DFT results

At the ωB97M-V//r2SCAN+rVV10 level, the reaction Mg(C5H5)2(g) + H* → MgC5H5* + C5H6(g) (exchange with a surface group; the molecule's C atom bonds to the surface group's H atom, and the rest of the molecule stays on the surface) at a surface N adatom on N-adatom 2×2 surface of Al₀.₂₅Ga₀.₇₅N(0001), covered with H (slab model with a 1.04 nm² lateral cell) (remark: not checked against measurements; a higher saddle may lie on the way; one random arrangement of the alloy; the saddle covers only a later part of the step; the saddle covers only part of the step) shows a reverse barrier height with respect to the products in their adsorbed state of 0.77 eV.
According to ωB97M-V//r2SCAN+rVV10, the reaction O-H* + SiMe2(NMe2)2 → O-SiMe2(NMe2)* + HNMe2 (first ligand exchange) on amorphous SiO₂ surface with an OH density of 4.1 nm⁻² (slab model with a 1.45 nm² lateral cell) (remark: r2SCAN+rVV10 missed its lab check on barriers; a higher saddle may lie on the way; one patch of a glass that a learned potential made; other bonds change too; the saddle covers only a later part of the step; the saddle covers only part of the step) has a reverse barrier height with respect to the products in their adsorbed state of 1.10 eV.
According to RPBE//r2SCAN+rVV10, the etch step Cl2(g) → Cl (on 1 O and 1 Ti) + Cl (on 1 Ti), with the surface's Ti-O parted (Cl2 breaking its Cl-Cl bond) on bare anatase TiO₂(001) (periodic surface cell, 1.28 nm² in area) (remark: not checked against measurements; a higher saddle may lie on the way; a lower path may exist; the saddle covers only a later part of the step; the saddle covers only part of the step; the surface is metastable, as it has a lower form) has a barrier height for the reverse reaction of 0.27 eV.
At the rev-vdW-DF2//r2SCAN+rVV10 level, the etch step F2(g) → 2 F (together on a further Si), with the surface's Si-Si and Si-H parted, and Si-H formed (the first reaction of F2 near the Si-Si dimer bond of (*Si)2(*SiH)SiF) on (2×1)-reconstructed Si(100) carrying one H on every dimer atom (periodic surface cell, 1.18 nm² in area) (remark: r2SCAN+rVV10 missed its lab check on barriers; another bond may react more easily; other bonds change too; the saddle may be that of another motion) shows a barrier height for the reverse reaction of 7.01 eV.
According to LC-ωPBE, a Si dangling bond (backed by three Si) near the interface of HfSiO4 on Si(001) (0.6 Å into the Si from interface 1, the upper (001) face of Si against HfSiO4, total charge 0, reaction: Si• + HF → Si-F + H) (remark: one path at one site in one model; the released atom ends up bonded, not free; the climb out of an intermediate well exceeds this barrier; more than one step, with one saddle converged; not checked against measurements) has a backward barrier of 0.54 eV.
According to HISS, a Ge dangling bond (backed by three Ge) near the interface of Al2O3 on Ge(001) (0.7 Å into the Ge from interface 1, the upper (001) face of Ge against Al2O3, total charge 0, reaction: among the atoms of Ge• + HCl, a step that breaks Ge-Ge, O-H and O-Al and forms Ge-H and Ge-Cl) (remark: one path at one site in one model; a more direct path may be much lower; not checked against measurements) has a backward barrier of 0.64 eV.
According to r2SCAN+rVV10, the ligand transfer O* + COCl2 → O-COCl* + Cl*, which hands Cl to a top Al atom (originally bonded to 3 O) on bare (0001) surface of α-Al₂O₃ (periodic surface cell, 1.37 nm² in area) (remark: not checked against measurements; includes a rearrangement of the surface; the barrier may be largely the molecule's release from another site) has a barrier height for the reverse reaction of 2.15 eV.
According to ωB97M-V//r2SCAN+rVV10, the reaction GeH4(g) + H* → GeH3* + H2(g) (exchange with a surface group; the molecule's Ge atom gives one of its own H atoms to the leaving group, and takes the surface's) at a surface Sn atom next to Ge on H-covered Ge(001)-2×1 (2.56 nm² cell) (remark: not checked against measurements; the path's product lies well above the lowest) has a reverse barrier height with respect to the products in their adsorbed state of 1.29 eV.
At the rev-vdW-DF2//r2SCAN+rVV10 level, the ligand transfer F* + SiCl4 → Cl* + SiFCl3, which hands Cl to a top In atom (originally bonded to 6 F; already with 2 Cl in place of as many F) on InF3(01-12) (1.17 nm² cell) (remark: r2SCAN+rVV10 missed its lab check on barriers; a higher saddle may lie on the way; other bonds change too; the saddle covers only a later part of the step; the saddle covers only part of the step) shows an energy barrier of the back reaction from the adsorbed products of 1.82 eV.
According to RPBE//r2SCAN+rVV10, the reaction N-H* + HfCl4 → N-HfCl3* + HCl (first ligand exchange) on amorphous Si3N4 with 4.3 NH2 and 4.3 NH per nm² (slab model with a 1.16 nm² lateral cell) (remark: r2SCAN+rVV10 missed its lab check on barriers; a lower path may exist; its edge-sharing tetrahedra may be unusually reactive; one patch of a glass that a learned potential made) has an E_a,rev (largest minimum-to-saddle rise) of 0.15 eV.
According to HSE06-D3(BJ)//r2SCAN+rVV10, the reaction OH* + H2S → SH* + H2O (surface group's replacement) on OH-terminated amorphous InGaZnO₄ (6.9 OH nm⁻²) (simulation box cross-sectional area: 1.16 nm2) (remark: not checked against measurements; a higher saddle may lie on the way; one patch of a glass that a learned potential made; other bonds change too; the saddle covers only a later part of the step; the saddle covers only part of the step) has a backward barrier, taken as the largest minimum-to-saddle rise of 0.76 eV.
According to RPBE, O-vacancy defect near the interface of an amorphous La₂O₃ film on amorphous SiO₂ (1.2 Å into the amorphous SiO2 from interface 1, total charge 0, reaction: Si-Si + HF → Si-F + H-Si) (remark: one path at one site in one model; may include a change elsewhere in the stack; the products have a lower arrangement; not checked against measurements) has a backward barrier of 2.13 eV and a reaction energy of -0.70 eV.